First-principles data

hexagonal Ir2La3PtSn3(10-10) surface (#189), thickness t = 19.4 Å by r2SCAN -> average nearest-neighbor distance ⟨dNN⟩ 2.878 angstrom, film thickness (nucleus to nucleus) 18.26 angstrom, shortest interatomic contact 2.679 angstrom
W2Ru4IrPt (Amm2) by LDA -> V/N 13.9 Å³/atom
tetragonal AgAl7La2 (#115), neutral V_Al (site 3 of 5), 40 atoms per supercell by r2SCAN+D3(BJ)-ATM+SOC -> near-Fermi-level density of states (DOS, window half-width ≈ 0.4 eV) 0.296 states/eV per atom
GdNdO2 (R-3m) by PBEsol -> V/N 14.6 Å³/atom
Ti4BiSb3 (R3) by MS2 (remark: doubtful: it includes the strain energy of another functional's geometry) -> formation enthalpy -0.49 eV per atom
monoclinic I2NbSe2 (#12), 2D sheet, 2 monolayers by HSE06+D3 -> average nearest-neighbor distance ⟨dNN⟩ 2.613 angstrom, vertical distance between the top and bottom atoms 11.52 angstrom, average layer-to-layer distance 7.174 angstrom
CoIn8 (P31m), neutral In vacancy (next to 2 Co and 8 In), 27-atom cell, In-rich by PBEsol -> E_f 0.97 eV
hexagonal HfZr2(10-10) surface (#191), thickness t = 17.1 Å by HSE06 (remark: doubtful: it includes the strain energy of another functional's geometry) -> surface energy γ 2.18 J/m²